Simulation summary

* Ag2CuSn in Pm: GGA-PBEsol ΔH$_{f}$ 0.02 eV atom⁻¹
* La$_{2}$CoAlO$_{6}$ in P4/mmm: GGA-PBE ΔH$_{f}$ -2.72 eV atom⁻¹
* Pb3CGe2 in Cm: PET-MAD-S 1.6 (machine-learned potential) ΔH$_{f}$ 0.74 eV atom⁻¹
* CrGeSeTe in R3m: GGA-PBE ΔH$_{f}$ -0.19 eV atom⁻¹
* RbNaTa$_{2}$O$_{6}$ in P4/mmm: GGA-PBEsol ΔH$_{f}$ -2.65 eV atom⁻¹
* La$_{2}$TiVO$_{6}$ in Fm-3m: LDA ΔH$_{f}$ -3.44 eV atom⁻¹
* WSSe in R3m: RPBE (remark: doubtful: it includes the strain energy of another functional's geometry) ΔH$_{f}$ -0.57 eV atom⁻¹
* Rb2MnNiF8 in P21/c: PBE+U ΔH$_{f}$ -2.70 eV atom⁻¹